DFT results

At the r2SCAN+D3(BJ)-ATM level, O substituting for Cl in PbFCl-type CaHCl (P4/nmm) (1 in 16) shows a ΔE_sub of 2.15 eV. According to SevenNet-0 (machine-learned potential), the neutral Vac_Si defect (site 2 of 6) in triclinic ordered Sn0.25Si0.75 (P1) (32-atom supercell, Sn-rich conditions) has a formation enthalpy of 0.83 eV. At the PBEsol level, BeZnTeS (Cm) shows a calculated energy gap of 1.50 eV. At the PBEsol+DMFT level, the neutral Fe_In defect in cubic Fe6ZnInN2 (Fm-3m) (supercell size: 40 atoms) shows a maximum PM-phase persistent d-shell moment of 2.724 μB and a maximum equal-time d-shell moment of 2.929 μB. At the r2SCAN level, Y substituting for La (next to 3 S and 3 Se) in La8AsSe4S3 (R-3m) (1 in 16) shows a ΔE_sub of 0.54 eV. At the HSE06 level, tetragonal CsCoC4O4 (I-4) shows an a of 8.638 Å and a cell length c of 5.476 Å. According to HSE06, the (110) facet of tetragonal AgIn8 (I4/mmm) (13.9 Å thick) has a DOS within ~0.2 eV of EF of 0.373 states/eV per atom. At the r2SCAN level, a neutral Ta-on-Nb antisite in TiTa2NbC3 (R3m) (28-atom cell, from the pure elements) shows a formation enthalpy of 0.02 eV. According to r2SCAN+rVV10, the (10-10) facet of trigonal Sc3Pd2Ni (P-3m1) (11.8 Å thick) has a DOS within ~0.2 eV of EF of 0.673 states/eV per atom. According to WC, tetragonal BaYIn2 (P4/mmm) has a calculated energy gap of 0.00 eV. According to r2SCAN, the neutral Vac_Sn defect in tetragonal Sc2Zn2Sn (P4/mbm) (supercell size: 30 atoms) has an average outward movement of the atoms coordinating the defect site of -0.156 Å and a maximum host-atom displacement of 0.159 Å. According to HSE06, the (100) facet of tetragonal V8Au (I4/mmm) (17.7 Å thick) has a calculated energy gap of 0.00 eV. At the r2SCAN+SOC level, monoclinic La3Ru2Cu4 (C2/m) (remark: doubtful: it includes the strain energy of another functional's geometry) shows a formation energy from the elements of -0.12 eV atom⁻¹. According to HSE06, the (001) facet of monoclinic La2Pd2Au3 (C2/m) (6.7 Å thick) has a WF of 4.52 eV. According to HSE06, W substituting for Al in B2 NiAl (Pm-3m) (1 in 16) has a DOS within ~0.4 eV of EF of 0.364 states/eV per atom. At the r2SCAN+SOC level, the (11-20) facet of hexagonal Zr4RuAlC2 (P-6m2) (8.1 Å thick) shows a WF of 3.09 eV. At the PBEsol level, the (311) surface of L12 Ni3Fe (Pm-3m) (5.3 Å film) shows a WF of 4.65 eV. At the optB88-vdW level, In4AgAu7Bi2Sb2 (Cm) (remark: doubtful: it includes the strain energy of another functional's geometry) shows a ΔE_mix vs. Amm2 In2Au4BiSb and Amm2 In2Ag4BiSb of 1.275 meV per atom. At the HISS level, the (100) facet of orthorhombic ordered Sn0.5Ge0.5O2 (Pmmm) (7.6 Å thick) shows a calculated smallest valence-to-conduction band gap at the same k-point of 3.075 eV. At the r2SCAN+rVV10 level, K8Au2TeCl5 (Cmmm) (far pair) (remark: doubtful: it includes the strain energy of another functional's geometry) shows a pair binding energy (negative = bound) of -0.074 eV. According to DD-RSH-CAM, SrBi2O4 (C2/m) has a calculated largest energy gap near the Fermi level of 4.480 eV and a calculated HOMO-LUMO gap of 4.480 eV. At the PET-OMat-S (machine-learned potential) level, orthorhombic ordered NbNiGe0.5Si0.5 (Pmc2_1) shows an isotropic shear modulus μ (Hill approximation) of 90.56 GPa, an E_VRH of 235.0 GPa, a ν_VRH of 0.298, a polycrystalline P-wave velocity of 6.282 km s⁻¹, a polycrystalline shear wave velocity of 3.372 km s⁻¹ and a Debye temperature (elastic) of 464.7 K. At the PBEsol level, the neutral Vac_Ta defect (site 1 of 2) in monoclinic LaAlTa2O8 (Cm) (supercell size: 24 atoms) shows an average outward movement of the atoms coordinating the defect site of -0.079 Å and a maximum host-atom displacement of 1.207 Å. According to MS1, tetragonal ScHfCo2 (P4/mmm) has a DOS within ~0.2 eV of EF of 0.396 states/eV per atom, an average Fermi velocity of 5.708 10⁵ m/s, a spin polarization ratio near the Fermi energy of 45.19 % and a largest local magnetic moment (spin contribution) of 1.219 μB.